Simulation summary

formula, symmetry, theory, remark, result
Zn3Mn2V5, "P4/nmm, #129", r²SCAN, the magnetic order is undecided, largest atomic magnetic moment 2.74 μ_B; magnetisation μ_0M 0.27 T; magnitude of the spin polarization at the Fermi level 10 %
Ti2MoSn, Cmcm, r²SCAN, -, V/N 17.1 Å³/atom